DFT results

1. low-cristobalite SiO2(101) with 4.9 single silanol groups per square nanometre, reaction O-Fe(iPr-amd)* + NH3 → O-Fe(NH2)* + HiPr-amd (co-reactant's ligand exchange; following O-H* + Fe(iPr-amd)2 → O-Fe(iPr-amd)* + HiPr-amd; the grafted Fe is bonded to one O and one OH of the surface; iPr-amd = N,N'-diisopropylacetamidinato), surface supercell of 1.63 nm²: ωB97M-V//r2SCAN+rVV10 (remark: r2SCAN+rVV10 missed its lab check on barriers) activation energy with respect to the adsorbed reactant 0.96 eV, TS energy vs. separated reactants 0.03 eV, activation energy of the reverse reaction starting from the adsorbed products 0.32 eV, overall kinetic barrier for reaction and desorption (largest cumulative climb between any state and a later one) 2.13 eV
2. Ge(110):H (1 H per top Ge), etch step (*Ge)(*GeH)GeF2 + HCl(g) → (*GeH)GeClF2 + *GeH (HCl breaking the Ge-Ge back bond; once the site has reacted with 1 HF), in-plane cell area of 1.36 nm²: HSE06-D3(BJ)//r2SCAN+rVV10 with a ωB97M-V cluster correction (remark: r2SCAN+rVV10 missed its lab check on barriers) reaction barrier measured from the adsorbed initial state 2.11 eV, E_TS (relative to separated reactants) 1.90 eV, backward barrier 2.60 eV